Si(111), with one H on each top Si atom, then modified (added H: 10.4 per nm²), recoil ejection of SiH2 from the surface, T = 0 K, supercell area 1.15 nm², outward normal recoil of the whole SiH₂ species, with its Si atom 1.48 Å deeper than the topmost atom and 2 Si–Si bonds to the surface by r2SCAN (remark: this method missed its lab check on differences between elements' cohesive energies) → energy cost of removing a neutral SiH₂ group with both fragment and surface held rigid 5.38 eV